Computed values

Compound	Symmetry	Case	Theory	Result
ordered ZnSe₀.₁₂₅Te₀.₈₇₅	Pmm2	-	r2SCAN meta-GGA	computed electronic band gap 1.53 eV
C₄H₈N₁₀O₈	P1̄	under 3 GPa	r²SCAN+D3(BJ)	computed direct band gap 2.856 eV
Pt₈Al	I4/mmm	-	DFT (PBEsol)	electronic density of states near the Fermi level (within about 0.2 eV) 0.895 states/eV per atom
HfScCu₂Si₂	P2₁/m	(100) in-plane biaxial strain of -2.4%	r2SCAN meta-GGA	average volume per atom 14.8 Å^3/atom